Calculated properties

We ran GGA-PBEsol on monoclinic WGeAs(001) in No. 12 and found that its vacuum work function is 5.03 eV.

When monoclinic CuAlSeS(010) in No. 9 is calculated with r2SCAN meta-GGA, the surface energy σ is 0.53 J/m2.